PBEsol on r2SCAN geometries predicts that interstitial Ir diffusion in tantalum metal (No. 136) (remark: not checked against measurements) has a solution energy at the highest saddle (against bulk Ir) of 2.60 eV.